beryllium- and hafnium-codoped wurtzite GaN, with 25% and 25% of cation sites occupied, respectively, fully relaxed, single Ga24Be12Hf12N48 SQS / HSE06 on r2SCAN+rVV10 geometries (remark: this method missed its lab check) / calculated band gap Eg (counting any defect levels) 3.30 eV
calcium- and tin-codoped wurtzite GaN, with 12.5% and 12.5% of cation sites occupied, respectively, zero stress, one Ga36Ca6Sn6N48 SQS supercell, best unconstrained minimum-energy path found for switching 48 f.u. / HSE06 on r2SCAN+rVV10 geometries / calculated band gap Eg (at the transition state) 1.68 eV
polar orthorhombic (Pca21) Hf0.5Zr0.5O2 with Sn on 6.25% of the cation sites, film constrained in plane to the (111) net of the polar phase, biaxially strained by 0%, own lowest-energy orientation, alloy modeled by one Hf15Zr15Sn2O64 SQS / r²SCAN (remark: not checked against measurements) / calculated band gap Eg (counting any defect levels) 4.30 eV
single CuInP2S6-type layer of CuInP2Se6, biaxially strained by +4%, optimized starting from a polar structure, up-polarized / HSE06 on r2SCAN+rVV10 geometries (remark: not checked against measurements) / calculated band gap Eg 1.62 eV
wurtzite Al0.75Sc0.25N with Ca on 2.08% of the cation sites and O on 2.08% of the anion sites, stress-free, one quasi-random Al35Sc12CaN47O cell / HSE06 on r2SCAN+rVV10 geometries (remark: this method missed its lab check) / calculated band gap Eg (counting any defect levels) 4.56 eV
antipolar orthorhombic (Pbca) ZrO2 with Ba on 6.25% of the cation sites and Nb on 12.5% of the cation sites, stress-free, one quasi-random Zr26Nb4Ba2O64 cell / r2SCAN+rVV10 (remark: not checked against measurements) / calculated band gap Eg (counting any defect levels) 2.83 eV
(Sc + Sb)-doped rutile TiO2 (16-f.u. cell, Ti sites substituted with 1 Sc and 1 Sb), minimum-energy configuration among those tried, full stress relaxation, space group 42 (Fmm2) / DD-PBE0 on r2SCAN+rVV10 geometries (remark: not checked against measurements; its symmetry isn't settled) / calculated band gap Eg 3.12 eV
polar orthorhombic (Pca21) Hf0.5Zr0.5O2 with Ba on 3.12% of the cation sites and compensating vacancies on 1.56% of the O sites, (111) film at -1% biaxial strain, one quasi-random Zr16Hf15BaO63 cell, uniform polarization reversal with oxygen crossing the cation planes, through Pbcm / HSE06 on r2SCAN+rVV10 geometries / calculated band gap Eg (at the transition state) 5.16 eV
Ba,Ta:Hf0.5Zr0.5O2, orthorhombic Pbcn, 3.12% Ba + 6.25% Ta on cation sites, fully relaxed, single Zr15Hf14Ta2BaO64 SQS / r2SCAN+rVV10 (remark: not checked against measurements) / calculated band gap Eg (counting any defect levels) 4.48 eV
vacancy-compensated Mg-doped Pca2₁ HfO2, Mg on 6.25% of cation sites and vacancies on 3.12% of O sites, (111) film, in-plane biaxial strain +2%, a single quasi-random Hf30Mg2O62 configuration / r²SCAN (remark: not checked against measurements) / calculated band gap Eg (counting any defect levels) 4.43 eV
planar-constrained hexagonal h-AlN with 16.7% of the cations replaced by In and 16.7% by Y, fully relaxed, single Al32In8Y8N48 SQS / HSE06 on r2SCAN+rVV10 geometries (remark: this method missed its lab check) / calculated band gap Eg (counting any defect levels) 2.77 eV
vacancy-compensated Y-doped Pca2₁ HfO2, Y on 6.25% of cation sites and vacancies on 1.56% of O sites, film constrained in plane to the (001) net of the polar phase, biaxially strained by -1%, own lowest-energy orientation, alloy modeled by one Hf30Y2O63 SQS / HSE06 on r2SCAN+rVV10 geometries (remark: not checked against measurements) / calculated band gap Eg (counting any defect levels) 4.94 eV
lanthanum and vanadium co-doped HfO2, monoclinic P21/c polymorph, 6.25% and 6.25% of cation sites respectively, fully relaxed, single Hf28La2V2O64 SQS / HSE06 on r2SCAN+rVV10 geometries (remark: not checked against measurements) / calculated band gap Eg (counting any defect levels) 3.34 eV
AlN in the NaCl (B1) structure containing 4.17% indium and 4.17% lutetium on the metal sites, fully relaxed, single Al44In2Lu2N48 SQS / PBEsol (remark: the same calculation in HSE06 missed its lab check) / calculated band gap Eg (counting any defect levels) 3.79 eV
gallium and vanadium co-doped HfO2, monoclinic P21/c polymorph, 9.38% and 9.38% of cation sites respectively, fully relaxed, single Hf26Ga3V3O64 SQS / PBEsol (remark: not checked against measurements) / calculated band gap Eg (counting any defect levels) 1.92 eV
polar orthorhombic (Pca21) ZrO2 with Sr on 3.12% of the cation sites and Nb on 6.25% of the cation sites, stress-free, one quasi-random Zr29Nb2SrO64 cell, lowest unconstrained path found for polarization reversal in 32 formula units / HSE06 on r2SCAN+rVV10 geometries / calculated band gap Eg (at the transition state) 4.84 eV